net reaction MoBr₄(gas) + 2 CH₃CH(CH₃)OH(gas) → Mo(solid) + 2 CH₃C(CH₃)O(gas) + 4 HBr(gas) by r²SCAN+rVV10//rev-vdW-DF2 (remark: this method missed its lab check, putting depositions too far uphill) → electronic reaction energy 2.94 eV, reaction free energy with each gas at 1 bar (200 °C) 0.41 eV, reaction free energy with each gas at 1 bar (300 °C) -0.01 eV, reaction free energy with each gas at 1 bar (400 °C) -0.43 eV
gaseous GeMe(NH2), name: amido(methyl)germanium by PBE0-D3(BJ)//ωB97X-D3(BJ) (remark: not checked against measurements) → vertical ionization energy 8.45 eV, adiabatic ionization energy 8.05 eV
Be:HfO₂ in the antipolar Pbca phase, 6.25 cation% Be, with compensating V_O on 3.12% of O sites, fully relaxed Hf₃₀Be₂O₆₂ supercell, one special quasi-random structure by r²SCAN+rVV10 (remark: not checked against measurements) → calculated band gap (counting any defect levels) 4.52 eV
Cu (111), bare, reaction [CH3O3S]* + HfCl4 → Cl* + [CH3O3S]HfCl3* at a full inhibitor layer of methanesulfonic acid (bound by MeSO3H → CH3SO3* + ½ H2; 5.4 per nm²), 1.48 nm² periodic slab model by r²SCAN+rVV10 (remark: the reference layer relaxed to a lower form) → Bader charge of the reacting Cu atom at the transition state 0.07 e, Bader charge of the reacting O atom at the transition state -1.38 e, Bader charge of the reacting Hf atom at the transition state 2.50 e, Bader charge of the reacting Cl atom at the transition state -0.61 e
amorphous In-Zn mixed oxide with a molar In-to-Zn ratio of 1:3, O atom (neighbours Zn at 1.87 Å (which has 3 O), Zn at 2.00 Å (5 O), Zn at 2.01 Å (4 O), In at 2.26 Å (6 O); 3.16 Å from the defect) at an O vacancy (charge 0; the missing O was bonded to 1 In and 3 Zn; nearest metals Zn at 1.7 Å, Zn at 1.8 Å, In at 2.0 Å, Zn at 2.4 Å and In at 3.3 Å) by DFT (r2SCAN) (remark: not checked against measurements; a learned potential made the glass; with the core hole its sign may differ) → initial-state O 1s binding-energy shift (relative to its element's mean in the defect-free film) 0.11 eV, initial-state O 1s binding-energy shift (relative to the same atom without the defect) 0.24 eV
gas-phase reaction Hf(CH3O)3Cp + cyclo[CH2SiH2CH2SiH2] → Hf(CH2SiH2CH2SiH2OCH3)(CH3O)2Cp, second reactant: a molecular model of a carbosilane ring of two Si; surface modeled: a low-k organosilicate by ωB97X-D3(BJ) → Hf-O distance (reacting bond in the first reactant) 1.94 Å, Hf-O Mayer bond order (reacting bond in the first reactant) 1.02, Hirshfeld charge on the Hf in the first reactant 0.73 e, Si-C distance (reacting bond in the second reactant) 1.89 Å, Si-C Mayer bond order (reacting bond in the second reactant) 1.03, Hirshfeld charge on the Si at the reaction site in the second reactant 0.34 e
Zr–Ba pair (neutral atoms, isolated), unrestricted formalism, lowest electronic state obtained by scalar-relativistic r²SCAN → net number of unpaired spins (2.6 Å apart) 4
reaction Rh(EtCp)(cod)(g) + 9/4 CH3CH2OH(g) → Rh(s) + 9/4 CH2CO(g) + 15/2 C2H4(g), cod: 1,5-cyclooctadiene by r²SCAN+rVV10//rev-vdW-DF2 (remark: this method missed its lab check, putting depositions too far uphill) → electronic reaction energy 8.27 eV, reaction free energy with each gas at 1 bar (200 °C) 2.03 eV, reaction free energy with each gas at 1 bar (300 °C) 0.89 eV, reaction free energy with each gas at 1 bar (400 °C) -0.24 eV
e + HN₃ → H + NNN+ + 2e (dissociative ionization, gas phase), parent molecule: hydrazoic acid by B2GP-PLYP-D3(BJ)//ωB97X-D3(BJ) (remark: this method's mean absolute error is over its lab check's limit; spin-contaminated) → thermochemical threshold energy at 0 K 15.03 eV
monoclinic ZrO₂, space group P21/c, doped with aluminum (6.25% of cation sites) and containing 1.56% compensating oxygen vacancies, film constrained in plane to the (001) net of the polar phase, biaxially strained by -2%, own lowest-energy orientation, alloy modeled by one Zr₃₀Al₂O₆₃ SQS by r²SCAN+rVV10 (remark: not checked against measurements) → energy relative to the polar Pca21 film -17.5 meV per formula unit
Ti_ad on the S-terminated surface of free-standing monolayer WSSe (Janus 2H) by rev-vdW-DF2 (remark: not checked against measurements) → formation energy when neutral (from hcp Ti) 2.12 eV
SiHCl₃/C54-TiSi₂(001), clean surface, molecularly adsorbed at 0.64 per nm² by optB88-vdW (remark: the thin slab distorts; the surface is metastable, as it has a lower form; at best metastable, as a reacted form is lower in r2SCAN+rVV10) → shortest bond from adsorbate Cl to surface Ti 2.74 Å
3C-SiC (F-43m), In on Si's site, charge -1, no free-carrier scattering by PBEsol (partly with r²SCAN force constants) + T-matrix and Boltzmann transport (remark: the same calculation in r2SCAN missed its lab check on dopants that give free carriers; the defect's scattering is probably a little low; may not be converged in the phonon mesh; rough, as it's largely extrapolated to long waves; from a small supercell, whose images affect the defect strongly) → lattice thermal conductivity at 300 K (1e21 defects/cm³) 65.1 W/(m K)
monoclinic ZrO2 (P21/c), C on O's site, charge -2, on the O site with 4 Zr at 2.15 to 2.27 Å, atom: O with 3 Zr at 2.01 to 2.19 Å, 2.6 Å from the defect by PBEsol ΔSCF on r²SCAN geometries (remark: such values missed their lab check) → core-level O 1s binding-energy shift (relative to the same site in the perfect crystal) -0.60 eV, core-level O 1s binding-energy shift (relative to the mean over O's sites in the perfect crystal) -0.82 eV
Si(100)-(2×1):H with one H on each dimer atom, etch step (*O)2(*SiH)SiH + HCl(g) → (*O)2SiHCl + *SiH2 (HCl breaking the Si-Si dimer bond; O inserted in two of its back bonds), in-plane supercell area: 1.18 nm2 by rev-vdW-DF2//r²SCAN+rVV10 (remark: r2SCAN+rVV10 missed its lab check on barriers) → activation barrier (from the adsorbed state) 1.12 eV, transition-state energy (relative to the separated reactants) 1.00 eV, reverse barrier 2.43 eV, overall barrier (largest rise from any state to a later one) 1.12 eV
Si2N2O (Cmc21), O on N's site next to a vacancy of Si, charge 0, spin 1/2, about C1 symmetry, nucleus: N with 1 N at 1.39 Å and 2 Si at 1.85 to 1.93 Å, with the most spin by hybrid DFT (HSE06) → net p spin on the atom (in its PAW sphere) 0.369 electrons
bare (101) surface of anatase TiO₂, Mo atom (bonded to 2 O and 2 Cl, and to O of the surface) of intact adsorbed MoO2Cl2, coverage 0.86 × 10¹⁴ cm⁻² by HSE06 ΔSCF on r²SCAN+rVV10 geometries (remark: its lab check passed, but had no case like this; partly dissociated, with a bond stretched by over 18%; its calibration, in a metal, may not carry over; less sure, as electrons probably drifted into a level that the hole pulls down; functionals disagree widely; less sure for a transition metal in a compound) → core-level Mo 3d5/2 binding energy (from the vacuum level of the adsorbate-free surface, calibrated to one measured line) 238.83 eV
gaseous ClF, name: chlorine monofluoride by ωB97M-V//ωB97X-D3(BJ) (remark: not checked against measurements; spin-contaminated) → anion vertical detachment energy 4.33 eV
zinc-blende GaSb (F4̄3m, no. 216), point defect In_Ga, neutral, defect concentration 1 × 10²⁰ cm⁻³ by PBEsol (partly with r²SCAN force constants) + T-matrix and Boltzmann transport (remark: the same calculation in r2SCAN missed its lab check; the host's gap nearly or wholly closes in this functional) → mean phonon-defect scattering rate (0.5 THz) 0.021 ns⁻¹, mean phonon-defect scattering rate (1 THz) 1.4 ns⁻¹, mean phonon-defect scattering rate (1.5 THz) 32 ns⁻¹, mean phonon-defect scattering rate (2 THz) 16 ns⁻¹, mean phonon-defect scattering rate (3 THz) 0.86 ns⁻¹
amorphous SiO₂ with 4.1 OH groups/nm², C atom (in a molecule with no bond to the surface; bonded to 3 H and Ga; C-Ga 1.98 Å; one of 2 alike) of intact adsorbed GaMe3, coverage 0.69 × 10¹⁴ cm⁻² by r²SCAN+rVV10 (remark: one small patch, and a learned potential made the glass; the surface is metastable, as it has a lower form) → bond length C-H 1.09 Å, height above the adsorbate-free surface's top heavy atom 1.2 Å
gaseous FSO3H, name: fluorosulfonic acid by ωB97M-V without VV10//ωB97X-D3(BJ) → dipole moment 2.92 D
amorphous In-Ga-Zn-O (In:Ga:Zn = 2:2:1), O atom (bonded to 2 In and 1 Ga; 3.74 Å from the defect) at interstitial H (charge +1; as a hydroxyl; nearest metals Ga at 2.4 Å, In at 2.5 Å, Ga at 2.7 Å, Ga at 2.8 Å and In at 3.2 Å) by DFT (r2SCAN) (remark: not checked against measurements; a learned potential made the glass; without the cell's charged background, about 0.2 eV higher per unit of positive charge; with the core hole its sign may differ) → initial-state O 1s binding-energy shift (relative to its element's mean in the defect-free film) 0.34 eV, initial-state O 1s binding-energy shift (relative to the same atom without the defect) 0.06 eV
L12 Pd₃Sc, r2SCAN-relaxed structure by r²SCAN + Boltzmann transport with a constant mean free path (remark: this method missed its lab check) → apparent carrier density from the size of the mean Hall coefficient at 295 K 2.19 ×10²² cm⁻³, Hall mobility at 295 K per nm of mean free path 2.39 cm²/(V s)
Ge–Br pair (neutral atoms, isolated), lowest state found, impact parameter b = 0, vs. Ecm by scalar-relativistic Hartree-Fock (remark: not checked against measurements) → distance of closest approach (at 1 eV) 1.832 Å, distance of closest approach (at 3 eV) 1.745 Å, distance of closest approach (at 10 eV) 1.569 Å, distance of closest approach (at 30 eV) 1.344 Å, distance of closest approach (at 100 eV) 1.057 Å, distance of closest approach (at 300 eV) 0.818 Å